First-principles data

I-adsorbed Al(110) (θ = 1.1 I/nm², initially adsorbate-free surface), A = 0.90 nm² per surface cell | r²SCAN+rVV10 (remark: from a provisional projection) | mean I-Al ICOHP (added I bonded to 2 Al) -3.08 eV | mean I-Al bond order ICOBI (added I bonded to 2 Al) 0.53